{"formula": "scheelite-type CsTcO4", "sg": "I41/a", "case": "(001) surface, 7.0 Å film", "xc": "LDA", "surface energy [J/m^2]": 0.2}